First-principles data

[PBE] MgZnAl4O8 in I-4m2, Pb substituting for Al, 1 in 8 (remark: doubtful: it includes the strain energy of another functional's geometry): energy of substitution = 7.93 eV
[r2SCAN+D3(BJ)-ATM] ordered Ba0.5Sr0.5ZrO3 in I-42m, substitutional Ta on the Zr site, 1 out of 8: energy of substitution = 2.50 eV
[PBE] ordered In0.5Ga0.25Al0.25As0.5P0.5 in P1, substitutional Zn on the In site (site 1 of 4), 1 out of 8 (remark: doubtful: it includes the strain energy of another functional's geometry): energy of substitution = 0.30 eV
[LDA] beta-Si3N4 in P63/m, substitutional C on the N site (site 2 of 2), 1 out of 16 (remark: doubtful: it includes the strain energy of another functional's geometry): energy of substitution = 4.39 eV
[LDA] ordered In0.5Ga0.5S0.25Se0.75 in P3m1, substitutional Cd on the Ga site (site 2 of 2), 1 out of 8 (remark: doubtful: it includes the strain energy of another functional's geometry): energy of substitution = 0.84 eV
[r2SCAN] TiHfCN in I-4m2, V substituting for Ti, 1 in 8: energy of substitution = 1.59 eV
[PBEsol] ScAl5N6 in Cm, substitutional C on the N site (site 5 of 6), 1 out of 18: energy of substitution = 4.67 eV
[LDA] Ti3V2Si3 in P63/mcm, substitutional Mn on the vanadium site, 1 out of 8: energy of substitution = 0.23 eV